{"compound": "Al2Ga4PAs5", "space_group": "Pm, No. 6", "system": "neutral vacancy on the As sublattice (site 5 of 5), 24-atom simulation cell, with respect to the elemental phases", "method": "PBEsol", "ΔEf [eV]": 3.57}
{"compound": "Ga2InTe3", "system": "neutral vacancy on the Te sublattice (site 2 of 6) in a sheet, 36-atom simulation cell, with respect to the elemental phases", "method": "r2SCAN-L", "remark": "doubtful: it includes the strain energy of another functional's geometry", "ΔEf [eV]": 2.26}
{"compound": "AlW2V3", "space_group": "P4/mmm, No. 123", "system": "neutral W-on-Al antisite, 24-atom simulation cell, with respect to the elemental phases", "method": "optB86b-vdW", "remark": "doubtful: it includes the strain energy of another functional's geometry", "ΔEf [eV]": 0.58}
{"compound": "Na2H4AlO4Cl", "space_group": "P4/nmm, No. 129", "system": "neutral Cl self-interstitial, 48-atom simulation cell, with respect to the elemental phases", "method": "HSE06", "remark": "doubtful: it includes the strain energy of another functional's geometry", "ΔEf [eV]": 2.37}